a substrate-free ZrO2 film with a thickness of 6 cation layers, cut parallel to the (111) plane of the polar Pca21 crystal (polar axis c, with 1 × (OH⁻ added on the positive face and H⁺ added on the negative face), doped with 2 Al for Zr and 1 O vacancy per 46 Å² cell, dopants in the outermost cation layer at the polarization's positive face) was studied in r²SCAN on r²SCAN+rVV10 geometries (remark: the same calculation in r2SCAN+rVV10 missed its lab check; includes a lasting rearrangement of the host), where its E(Al in the given layer) − E(Al at the film center) equals -0.746 eV per Al.

a regular Hf–O bond near the m-HfO2(001)/a-SiO2 interface (0.1 Å into the monoclinic HfO2 from interface 2, total charge 0, reaction: among the atoms of Hf-O + H2, a step that breaks Si-O and H-H and forms Si-H, Si-O and O-H) was studied in RPBE (remark: one path at one site in one model; not checked against measurements), where its initial-state energy relative to the isolated neutral site and gas-phase H2 equals 0.19 eV and its final-state energy relative to the isolated neutral site and gas-phase H2 equals 1.58 eV.

Within B3LYP-D4/C-PCM, the hafnium silicate model compound SiF3-OHf(OH)3 undergoing neutral Si–O hydrolysis in aqueous medium (3 further explicit waters, in pure water, associative path) (remark: this method missed its lab check; the metal has fewer neighbors than in many solids, so may react far more easily than its film; the metal may hold too few waters; forms with a further bridge, which can be much lower, were left out) is found to have a ΔG(lower → upper point) at T = 25 °C using the barrier-determining pair from ωB97M-V of 52.8 kJ/mol.

a periodically repeated stack of (100)-oriented TiO2 and GeO2 layers on a common anatase lattice (2 and 2 cation planes in turn, stress-free) was studied in DFT (PBEsol) (remark: not checked against measurements), where its energy relative to 0.5 anatase TiO2 + 0.5 rutile GeO2 equals 134.4 meV per formula unit.

Within HSE06 ΔSCF on r²SCAN+rVV10 geometries, a surface C atom (bonded to 3 Si, and to B of the adsorbate; 0.1 Å above the adsorbate-free surface's top heavy atom) beside reacted BCl3 (split into BCl2 (on C and Si) and Cl (on Si)) on bare (11-20) face of 4H-SiC (coverage 0.93 per nm²) (remark: its lab check passed, but had no case like this; other products may be lower) is found to have an EB(C 1s) (adsorbate-free surface E_vac = 0, calibrated to one experimental line) of 288.95 eV and a binding energy offset of the carbon 1s photoemission peak from the substrate's own peak of 1.06 eV.

A Ga atom (bonded to 5 O; 3.00 Å from the defect) at interstitial H (charge -1; as H on metal; nearest metals Ga at 1.7 Å, Zn at 1.7 Å, Ga at 3.0 Å, Ga at 3.1 Å and Ga at 3.2 Å) in amorphous gallium-zinc oxide (5:1 Ga:Zn) was studied in r2SCAN meta-GGA (remark: such values missed their lab check; a learned potential made the glass; usually not the lowest form at this charge; includes a lasting rearrangement of the glass), where its nuclear quadrupole coupling constant C_Q of ⁷¹Ga equals -17.7 MHz and its EFG asymmetry parameter η equals 0.70.

The Fe_i defect in sphalerite TeZn was studied in r²SCAN+rVV10, where its shortest Fe–Zn separation, defect charge +2 equals 2.76 angstrom and its shortest Fe–Zn separation, defect charge +1 equals 2.68 angstrom.

An O atom (bonded to 2 In and 1 Ga; 3.15 Å from the defect) at interstitial H (charge -1; as H on metal; nearest metals In at 1.8 Å, In at 2.0 Å, Ga at 2.7 Å, Ga at 2.9 Å and Ga at 3.0 Å) in amorphous indium-gallium oxide (1:2 In:Ga) was studied in r2SCAN meta-GGA (remark: such values missed their lab check; a learned potential made the glass; usually not the lowest form at this charge), where its ¹⁷O QCC (C_Q) equals 5.11 MHz and its EFG asymmetry parameter η equals 0.03.

anatase-phase TiO2 in which 1 Er and 1 Ta replace Ti atoms in a cell of 16 formula units (lowest arrangement found, stress-free, space group P1, the ideal anatase cell's axes a ≤ b) was studied in r²SCAN+rVV10 (remark: this method missed its lab check; the cell is polar, so this may be a frozen ferroelectric's response), where its soft TO mode frequency for E ∥ a equals 233 cm-1, its soft-mode frequency along the b axis equals 233 cm-1, its soft-mode frequency along the c axis equals 317 cm-1, its soft-mode dielectric strength normalised to the sum over all polar phonons (E ∥ a) equals 0.31, its proportion of the ionic dielectric response along b arising from the soft phonon equals 0.25 and its soft-mode share of the c-axis lattice permittivity equals 0.24.

The etch step (*F)(*O)2(*OH)GaF2 → the surface without it + GaF3(g) (GaF3 leaving; once the site has reacted with 3 HF) on bare β-Ga2O3(010) (1.37 nm² cell) was studied in RPBE//r²SCAN+rVV10 (remark: not checked against measurements; it's only for a move to another site; the saddle may be that of another motion; the surface is metastable, as it has a lower form), where its ΔE‡ equals 1.08 eV and its ΔE‡_rev (adsorbed products → TS) equals 1.00 eV.

Within DD-r²SCAN, the Sb_Hf defect in HfO4Zr in Pc (net spin 1 μB at charge -2 and 0 μB at charge -3, in a metastable form at charge -3) (remark: one charge is never the lowest (negative U); the same atoms are lower as another defect; from an extrapolated curve; such values missed their lab check) is found to have a structural relaxation energy of the q = -3 state from the atomic positions of the q = -2 state of 1.50 eV and a Huang–Rhys factor in charge state -3, starting from the geometry of charge state -2 of 60.

the reaction Rh(acac)(CO)2* → Rh(acac)(CO)* + CO* on Rh(211) precovered with 11.2 H per nm² (1.78 nm² cell, acac: acetylacetonate) was studied in harmonic transition-state theory on optB88-vdW//rev-vdW-DF2 (remark: the same calculation in rev-vdW-DF2 missed its lab check on clean surfaces' barriers; may be too fast, as any rise to the separated fragments isn't counted), where its log10 of the forward rate coefficient in s⁻¹ at 200 °C equals 11.7, its log10 of the forward rate coefficient in s⁻¹ at 300 °C equals 11.9, its log10 of the forward rate coefficient in s⁻¹ at 400 °C equals 12.1 and its log₁₀ of the reaction probability per gas-surface collision at 300 °C, without blocking by the layer equals 0.0.

Within ωB97M-V without VV10//ωB97X-D3(BJ), gaseous NbPhCl4 (name: tetrachloro(phenyl)niobium) is found to have a permanent dipole moment (PDM) of 2.38 D.

Within r2SCAN meta-GGA, a Ga atom (bonded to 5 O; 2.13 Å from the defect) at an O vacancy (charge +2; the missing O was bonded to 3 Ga; nearest metals Ga at 1.6 Å, Ga at 2.1 Å, Ga at 2.7 Å, Ga at 2.7 Å and In at 3.2 Å) in amorphous phase of InGaZnO4 (3 K/ps quench) (remark: such values missed their lab check; a learned potential made the glass; includes a lasting rearrangement of the glass) is found to have a nuclear quadrupole coupling constant C_Q of ⁷¹Ga of -23.5 MHz and an EFG asymmetry parameter η of 0.63.

Rh solute in hexagonal MoP in P-6m2 (rich limits set by the pure elements or spontaneous vacancies, ignoring other compounds) was studied in PBEsol on r²SCAN geometries (remark: the same calculation in r2SCAN missed its lab check; this route is in doubt), where its Mo-rich equilibrium activation enthalpy of diffusion via V_P, with its most stable site as the zero of energy equals 4.23 eV and its equilibrium activation energy Q for diffusion via P vacancies in the P-rich limit, measured from its lowest-energy site equals 8.80 eV.

The C-O pair (both atoms off-center substitutionals on Ni sites) in cubic AlNi in Pm-3m (CsCl type structure, 108-site supercell, 2.73 Å apart, on lattice sites 2.86 Å apart, sharing no host neighbours, C beside 1 Ni and 4 Al, O beside 4 Al) was studied in r2SCAN meta-GGA, where its nearest O–Al separation equals 1.92 angstrom and its O off-site displacement equals 1.38 angstrom.